First-principles data

Formula, System, Theory, Result
Hf(HN(CH3)2)(N(CH3)2)2(NH2)Cp adsorbed on Hf/N-terminated HfN(100), -, rev-vdW-DF2, minimum bond length from adsorbed-species hafnium to surface nitrogen 2.20 Å; shortest adsorbate-surface Hf-Hf bond length 3.19 Å; minimum bond length from adsorbed-species nitrogen to surface hafnium 2.25 Å; minimum bond length from adsorbed-species carbon to surface hafnium 2.60 Å; longest Hf-N bond length in the adsorbate 2.66 Å; intramolecular C–N bond length of the adsorbed species 1.47 Å
adsorbed TDMAHf on an adsorbate-free ZrN(100) surface, 0.73 intact molecules per nm², rev-vdW-DF2, "min. d(Hf–N), adsorbate Hf to surface N 2.35 Å"